First-principles data

HSE run on Ca3Cu2Zn2P4 in P-3m1 (remark: without LO-TO splitting) finished: highest phonon wavenumber at q = 0 (without LO–TO splitting) = 319 cm⁻¹
r²SCAN run on ordered RbBa0.5Sr0.5Sb in P-4m2 (remark: without LO-TO splitting) finished: highest phonon wavenumber at q = 0 (without LO–TO splitting) = 110 cm⁻¹
MACE-MPA-0 (machine-learned potential) run on V5RhAl2 in P-4m2 (remark: without LO-TO splitting) finished: highest phonon wavenumber at q = 0 (without LO–TO splitting) = 329 cm⁻¹
HSE06+D3 run on RhAlBr6 in C2 (remark: without LO-TO splitting) finished: highest phonon wavenumber at q = 0 (without LO–TO splitting) = 317 cm⁻¹
HSE06+D3 run on Ca2AsPS6 in R3, +1% (0001) biaxial strain, out-of-plane dimension fixed (remark: without LO-TO splitting) finished: highest phonon wavenumber at q = 0 (without LO–TO splitting) = 582 cm⁻¹
AM05 run on ordered Mg0.75Zn0.25Te in P-43m, ε_biax = +4.5% in the (111) plane (remark: without LO-TO splitting) finished: highest phonon wavenumber at q = 0 (without LO–TO splitting) = 254 cm⁻¹
PBEsol+D3 run on ordered Zn0.75Cd0.25Se in Amm2 (remark: without LO-TO splitting) finished: highest phonon wavenumber at q = 0 (without LO–TO splitting) = 250 cm⁻¹
GGA-PBEsol run on Fe5Ni3 in R32 (remark: without LO-TO splitting) finished: highest phonon wavenumber at q = 0 (without LO–TO splitting) = 372 cm⁻¹